First-principles data

Formula; Case; Method; Remark; Segregation energy from a substitutional site in bulk MoSi2 (negative if bound) (most stable site) [eV]
P substituting for Si at the coincidence interface of tetragonal MoSi₂(110) with β-Si₃N₄(0001); one solute atom per 0.53 nm², matched at 3:1 surface cells, rotated by 29.9°, Si3N4 strained by 3.1% and 2.8%; RPBE; "not checked against measurements; an idealized interface, with no sites tried inside the Si3N4"; -0.68
S_Mo at the coincidence interface of tetragonal MoSi₂(110) with TiN(001); one solute atom per 1.06 nm², matched at 6:12 surface cells, rotated by 1.7°, TiN strained by 2.7% and -3.8%; RPBE; "not checked against measurements; an idealized interface, with no sites tried inside the TiN; the solute relaxes over 1 Å off that site"; -3.61